r²SCAN gives MnGa2Al6 [P-62m] a bulk modulus K of 95 GPa.